Computed values

We ran DD-RSH-CAM on P at an interstitial site in HfO2 (#29) (remark: the guest may have taken a host atom's site) and found that its nearest-neighbor P-Hf distance (charge state -3) is 2.42 angstrom.